Simulation summary

r2SCAN+rVV10 predicts that monoclinic C13H10N2O (No. 4) has an average QTAIM atomic volume of C of 9.9 Å3, an average QTAIM atomic volume of H of 5.7 Å3, an average QTAIM atomic volume of O of 15.6 Å3 and an average QTAIM atomic volume of N of 14.2 Å3.

r2SCAN+U predicts that monoclinic Mo8O23 (No. 13) has an average QTAIM atomic volume of Mo of 9.2 Å3 and an average QTAIM atomic volume of O of 15.1 Å3.

r2SCAN+rVV10 predicts that orthorhombic Cs2AgAt5 (No. 69) has an average QTAIM atomic volume of Cs of 41.4 Å3, an average QTAIM atomic volume of Ag of 29.2 Å3 and an average QTAIM atomic volume of At of 55.7 Å3.

DFT-r2SCAN predicts that hexagonal dimanganese phosphide has an average QTAIM atomic volume of Mn of 10.6 Å3 and an average QTAIM atomic volume of P of 16.2 Å3.

DFT-r2SCAN predicts that Ti5NbIn2 (I4/mmm) has an average QTAIM atomic volume of Ti of 14.1 Å3, an average QTAIM atomic volume of Nb of 24.8 Å3 and an average QTAIM atomic volume of In of 25.7 Å3.

DFT-r2SCAN gives Sc5Pd6Ag (Immm) an average QTAIM atomic volume of Sc of 10.6 Å3, an average QTAIM atomic volume of Pd of 22.9 Å3 and an average QTAIM atomic volume of Ag of 19.2 Å3.

r2SCAN+U gives orthorhombic KTiF4 (No. 62) an average QTAIM atomic volume of K of 19.2 Å3, an average QTAIM atomic volume of Ti of 8.1 Å3 and an average QTAIM atomic volume of F of 15.7 Å3.

DFT-r2SCAN predicts that Mg5HfPt6 (Cmmm) has an average QTAIM atomic volume of Mg of 5.2 Å3, an average QTAIM atomic volume of Hf of 12.1 Å3 and an average QTAIM atomic volume of Pt of 25.6 Å3.

DFT-r2SCAN gives tetragonal Ba2AuAl4Si3 (No. 115) an average QTAIM atomic volume of Ba of 25.3 Å3, an average QTAIM atomic volume of Au of 30.9 Å3, an average QTAIM atomic volume of Al of 11.1 Å3 and an average QTAIM atomic volume of Si of 31.3 Å3.

DFT-r2SCAN gives RuPtGa2 (P4/mmm) an average QTAIM atomic volume of Ru of 16.1 Å3, an average QTAIM atomic volume of Pt of 18.7 Å3 and an average QTAIM atomic volume of Ga of 10.6 Å3.

DFT-r2SCAN gives trigonal yttrium oxysulfide an average QTAIM atomic volume of Y of 13.0 Å3, an average QTAIM atomic volume of O of 14.5 Å3 and an average QTAIM atomic volume of S of 27.1 Å3.

DFT-r2SCAN gives MgPdAuZn (Pmmm) an average QTAIM atomic volume of Mg of 5.3 Å3, an average QTAIM atomic volume of Pd of 20.5 Å3, an average QTAIM atomic volume of Au of 23.4 Å3 and an average QTAIM atomic volume of Zn of 12.9 Å3.

DFT-r2SCAN predicts that orthorhombic Y3Cu4Sn2Si2 (No. 71) has an average QTAIM atomic volume of Y of 15.6 Å3, an average QTAIM atomic volume of Cu of 16.1 Å3, an average QTAIM atomic volume of Sn of 24.6 Å3 and an average QTAIM atomic volume of Si of 22.2 Å3.

DFT-r2SCAN gives orthorhombic La3Co3In (No. 63) an average QTAIM atomic volume of La of 24.5 Å3, an average QTAIM atomic volume of Co of 20.4 Å3 and an average QTAIM atomic volume of In of 27.1 Å3.

DFT-r2SCAN predicts that orthorhombic Sc8Ru2Al (No. 44) has an average QTAIM atomic volume of Sc of 13.7 Å3, an average QTAIM atomic volume of Ru of 40.7 Å3 and an average QTAIM atomic volume of Al of 38.4 Å3.

r2SCAN+U gives orthorhombic Cd2NpMoO8 (No. 65) an average QTAIM atomic volume of Cd of 13.9 Å3, an average QTAIM atomic volume of Np of 14.6 Å3, an average QTAIM atomic volume of Mo of 8.7 Å3 and an average QTAIM atomic volume of O of 13.6 Å3.

DFT-r2SCAN predicts that orthorhombic Ti4PdC2 (No. 63) has an average QTAIM atomic volume of Ti of 9.9 Å3, an average QTAIM atomic volume of Pd of 23.8 Å3 and an average QTAIM atomic volume of C of 13.8 Å3.

DFT-r2SCAN gives tetragonal Pt5AlGe (No. 123) an average QTAIM atomic volume of Pt of 18.5 Å3, an average QTAIM atomic volume of Al of 5.1 Å3 and an average QTAIM atomic volume of Ge of 11.3 Å3.

r2SCAN+rVV10 predicts that monoclinic AlTe (aluminum monotelluride) (No. 12) has an average QTAIM atomic volume of Al of 11.0 Å3 and an average QTAIM atomic volume of Te of 49.0 Å3.

DFT-r2SCAN predicts that orthorhombic IrPdGe2 (No. 26) has an average QTAIM atomic volume of Ir of 18.7 Å3, an average QTAIM atomic volume of Pd of 16.9 Å3 and an average QTAIM atomic volume of Ge of 13.9 Å3.

r2SCAN+rVV10 predicts that Na2AgGdBr6 (C2) has an average QTAIM atomic volume of Na of 9.3 Å3, an average QTAIM atomic volume of Ag of 20.4 Å3, an average QTAIM atomic volume of Gd of 16.9 Å3 and an average QTAIM atomic volume of Br of 39.3 Å3.

r2SCAN+U+rVV10 gives orthorhombic Pb3MnBr8 (No. 21) an average QTAIM atomic volume of Pb of 25.1 Å3, an average QTAIM atomic volume of Mn of 12.5 Å3 and an average QTAIM atomic volume of Br of 40.1 Å3.

r2SCAN+rVV10 predicts that rhombohedral PbHgI2 (No. 160) has an average QTAIM atomic volume of Pb of 26.6 Å3, an average QTAIM atomic volume of Hg of 46.4 Å3 and an average QTAIM atomic volume of I of 46.7 Å3.

DFT-r2SCAN predicts that rhombohedral RbBrF6 (rubidium hexafluorobromate) (No. 148) has an average QTAIM atomic volume of Rb of 25.5 Å3, an average QTAIM atomic volume of Br of 9.1 Å3 and an average QTAIM atomic volume of F of 15.5 Å3.

DFT-r2SCAN gives Li2PtH4 (I4/mmm) an average QTAIM atomic volume of Li of 3.6 Å3, an average QTAIM atomic volume of Pt of 26.6 Å3 and an average QTAIM atomic volume of H of 8.1 Å3.

DFT-r2SCAN predicts that tetragonal Ag6AlSb (No. 123) has an average QTAIM atomic volume of Ag of 18.2 Å3, an average QTAIM atomic volume of Al of 12.1 Å3 and an average QTAIM atomic volume of Sb of 23.0 Å3.

DFT-r2SCAN gives Ta2Si (I4/mcm) an average QTAIM atomic volume of Ta of 16.0 Å3 and an average QTAIM atomic volume of Si of 16.1 Å3.

DFT-r2SCAN predicts that tetragonal LiAg (No. 141) has an average QTAIM atomic volume of Li of 3.8 Å3 and an average QTAIM atomic volume of Ag of 29.1 Å3.

DFT-r2SCAN predicts that monoclinic CaPd2Sn2 (No. 12) has an average QTAIM atomic volume of Ca of 15.4 Å3, an average QTAIM atomic volume of Pd of 23.8 Å3 and an average QTAIM atomic volume of Sn of 25.6 Å3.

DFT-r2SCAN gives tetragonal Pd2PtAl3 (No. 123) an average QTAIM atomic volume of Pd of 21.6 Å3, an average QTAIM atomic volume of Pt of 24.3 Å3 and an average QTAIM atomic volume of Al of 6.1 Å3.

DFT-r2SCAN predicts that tetragonal CaS2 (calcium disulfide) (No. 140) has an average QTAIM atomic volume of Ca of 13.2 Å3 and an average QTAIM atomic volume of S of 24.9 Å3.

DFT-r2SCAN gives Nb6Ru5Cu (Immm) an average QTAIM atomic volume of Nb of 13.6 Å3, an average QTAIM atomic volume of Ru of 18.5 Å3 and an average QTAIM atomic volume of Cu of 13.8 Å3.